At the r2SCAN + Kubo-Greenwood on PBEsol geometries level, S randomly substituted for Al in tetragonal CuAl2 in I4/mcm (2.9 defects per 100 lattice sites, i.e. 4% of the Al sublattice, static lattice, directionally averaged) (remark: many defects may have changed form on relaxing) shows an electrical resistivity in the T → 0 limit of 26.2 micro-ohm cm and a ρ_res/c (c = defect concentration) of 9.2 μΩ cm per % of sites.
According to HSE06 (partly with r2SCAN force constants) + T-matrix, the point defect Be(Ga) in GaAs (in the q = -1 charge state) (remark: not checked against measurements; the defect's scattering is probably a little low; a charged defect's resonance can depend on the cell's size) has a lowest frequency of resonant phonon scattering, identified from phase shifts, sharp or broad of 3.6 THz.
At the transition-state theory with Eckart tunneling on r2SCAN-D4//ωB97X-D3(BJ) level, the gas-phase ligand exchange Ir(EtCp)(CO)2 + AlCl3 → IrCl(CO)2 + Al(EtCp)Cl2 (remark: not checked against measurements; in ωB97M-V at 300 °C it's limited by the products' separation, so only an upper bound; the pair may be trapped as a complex) shows a log10 of the high-pressure-limit rate constant (cm³ molecule⁻¹ s⁻¹) at 100 °C of -27.4, a log10 of the high-pressure-limit rate constant (cm³ molecule⁻¹ s⁻¹) at 200 °C of -23.4, a log10 of the high-pressure-limit rate constant (cm³ molecule⁻¹ s⁻¹) at 300 °C of -20.8 and a log10 of the high-pressure-limit rate constant (cm³ molecule⁻¹ s⁻¹) at 400 °C of -19.4.
At the HISS level, interstitial O defect near the a-Al2O3/β-Ga2O3 interface with (-201) orientation (0.7 Å into the β-Ga2O3 from interface 1, bonded to 3 Ga at charge +1, bonded to 3 Ga at charge -2) (remark: one site in one model; shallow levels aren't counted; the defect moves or rebonds away from this site; its depth differs with its charge) shows a favoured charge state q at EF = E_VBM of β-Ga2O3 of 1 e and a stable charge state q for EF at conduction-band minimum of β-Ga2O3 of -2 e.
According to DD-PBE0 on HSE06 geometries, the Nb(Hf)-Si(Hf) complex in monoclinic HfO2 (charge -1, spin 1, about C1 symmetry, nucleus: Hf with 7 O at 2.04 to 2.27 Å, 3.3 Å from the atom with the most spin) has an atomic spin population (Voronoi partitioning) of 0.004 electrons.
At the r²SCAN level, an Sb atom occupying an Ta site in amorphous Ta4N5 (averaged over sites) (remark: not checked against measurements; a learned potential made the glass) shows an E_sub (vs. bulk Sb and bulk Ta) of 3.92 eV.
According to r²SCAN, F-43m ZnSe with [I_Se] = 1.4×10²¹ cm⁻³ (6.25% of Se sites) (periodic charge-neutral doping, pristine r2SCAN lattice constants, SOC not included) (remark: the same calculation in HSE06 missed its lab check) has a Burstein–Moss shift of the undoped host at the same electron concentration in the rigid-band approximation of 1.477 eV, an optical mass for the same number of electrons added to the frozen bands of the undoped host of 0.409 mₑ and an unscreened intraband plasma energy ħω_p of the dopant-free host with the Fermi level rigidly shifted to the same electron density of 2.15 eV.
According to r²SCAN, an In atom (neighbours O at 2.06, 2.14, 2.18 and 2.24 Å; nearest metal In at 3.29 Å; 1.95 Å from the defect) with the most spin in its sphere at an O vacancy with one H 2.5 Å away (charge 0; as H on metal; the missing O was bonded to 3 In and 1 Zn; the metals nearest to the vacant site are In at 2.0 Å, In at 2.4 Å, In at 2.5 Å, In at 2.5 Å and Zn at 3.7 Å) in amorphous oxide of In and Zn in the atomic ratio 5:1 (remark: a learned potential made the glass; it may ionize in a larger cell; this form is never the stable one in HSE06) has a s-orbital spin population in the atom's PAW sphere of 0.110 electrons, a p-projected spin density integrated over the atomic PAW sphere of 0.082 electrons and a nd↑ − nd↓ in the atom's PAW sphere of 0.003 electrons.
At the LAK on r2SCAN geometries level, a Zn atom (bonded to 4 O at 1.90 to 2.00 Å) in amorphous oxide of Ga and Zn in the atomic ratio 2:1 (undefected host, quenched structure no. 5) (remark: such values missed their lab check; a learned potential made the glass) shows a C_Q(⁶⁷Zn) of -12.8 MHz.
According to r2SCAN+rVV10, an antiparallel bilayer of GaSe-type InTe with its upper layer shifted 1/6 of the cell's long diagonal from AbbA AccA stacking (sites lettered from the bottom, anions in capitals, AbbA BaaB is at 1/3) (remark: not checked against measurements) has an E − E(AbbA BaaB) of 62.12 meV per unit cell and a perpendicular distance between facing atomic planes of neighbouring layers of 3.890 Å.
At the r2SCAN on HSE06 geometries level, N on O's site next to Zn on In's site in bixbyite In2O3 in Ia-3 (charge -1, spin 1/2, on the In site with 6 O at a mean 2.19 Å, about C1 symmetry, nucleus: In with 1 N at 2.11 Å and 5 O at 2.20 to 2.23 Å, 2.11 Å from the atom with the most spin) (remark: the isotropic part lacks core polarization) shows a Fermi contact hyperfine parameter a of ¹¹⁵In of -227 MHz and an anisotropic ¹¹⁵In hyperfine interaction constant b (A∥ = a + 2b) of -3.33 MHz.
At the HSE06 on r2SCAN geometries level, an O atom (bonded to 1 In and 2 Ga; 3.42 Å from the defect) at an O vacancy (charge 0; the missing O was bonded to 1 In and 2 Ga; nearest metals In at 1.6 Å, Ga at 1.7 Å, Ga at 2.4 Å, Ga at 3.2 Å and Ga at 3.7 Å) in amorphous oxide of In and Ga in the atomic ratio 1:2 (remark: such values missed their lab check; a learned potential made the glass) shows a ¹⁷O C_Q of 4.88 MHz.